hexagonal ZrSn2 in P6222, hexagonal by r2SCAN meta-GGA → unscreened plasma energy of the conduction electrons 4.37 eV, lowest unscreened intraband plasma energy over electric-field directions 4.11 eV, lowest plasmon frequency 15.35 eV, fraction of incident sunlight absorbed by an opaque specimen 42 %, visible light transmittance of a 10 nm film 18 %, width of the energy range where the principal components of Re ε differ in sign 0.00 eV
LaScSe2 in R-3m by r2SCAN meta-GGA → dNN(Sc–Se) 2.75 angstrom, dNN(La–Se) 3.04 angstrom